Compound & Case & Method & Remark & Change in adsorbate binding energy from the clean surface (positive = weakened, negative = strengthened) [eV] \\
\hline
CH3O on Ru(0001) in the presence of preadsorbed Cp (1.9 × 10¹⁴ cm⁻²) & 1.59 nm² cell & RPBE//rev-vdW-DF2 & the same calculation in rev-vdW-DF2 missed its lab check on clean surfaces; the clean surface's cell may differ in width & 0.28 \\
NO adsorbed on Mo(110) precovered with 2.3 acac per nm² & 1.75 nm² cell, acac: acetylacetonate & optB88-vdW//rev-vdW-DF2 & the same calculation in rev-vdW-DF2 missed its lab check on clean surfaces; the layer has a lower arrangement that the search missed; the clean surface's cell may differ in width & 0.22 \\
OH coadsorbed with acac on Ir(211) (acac preadsorbed at 1.6 nm⁻²) & 1.82 nm² cell, acac: acetylacetonate & r2SCAN+rVV10//rev-vdW-DF2 & the same calculation in rev-vdW-DF2 missed its lab check on clean surfaces; the layer has a lower arrangement that the search missed; the search may have missed a lower arrangement of the layer; the clean surface's cell may differ in width & 0.10 \\
HCOO adsorbed on the Rh(211) surface with 1.7 preadsorbed EtCp ligands per nm² & 1.78 nm² cell & rev-vdW-DF2 & this method missed its lab check on clean surfaces; the clean surface's cell may differ in width & -0.13 \\